Simulation summary

Crystal, Symmetry, System, Method, Remark, Result
Sc7In, "Fm-3m, no. 225", -, r2SCAN, without LO-TO splitting, highest phonon wavenumber at q = 0 (without LO–TO splitting) 233 1/cm
NbPd4, "I4/m, no. 87", ε_biax = -0.5% in the (001) plane, PET-OMat-S (machine-learned potential), -, strain energy Es 0.355 meV atom⁻¹; average in-plane stress (tensile positive) -0.763 GPa